Computed values

With r2SCAN, we obtain for HfVRh₆ (space group P4/mmm, tetragonal) an ε_1 at 633 nm of -15 and an imaginary part of the dielectric function at 633 nm of 43.
Calculations on NiRh₅Zn₄ (space group P4/mmm, tetragonal) with r2SCAN yield a N(E_F) of 0.53 per eV per atom.
Calculations on NaAgNpS₃ (space group P2₁/m, monoclinic) with HSE06 yield a calculated minimum vertical gap between the valence and conduction bands of 2.10 eV.
Calculations on Li4TiSnO6 (space group C2) with r2SCAN yield a Ti 3d orbital occupancy per atom of 2.0, an occupied Ti 3d band center relative to the valence band maximum of -2.76 eV, a Sn 5s orbital occupancy per atom of 0.6, an occupied Sn 5s band center relative to the valence band maximum of -5.89 eV, a Sn 5p orbital occupancy per atom of 0.9 and an occupied Sn 5p band center relative to the valence band maximum of -3.57 eV.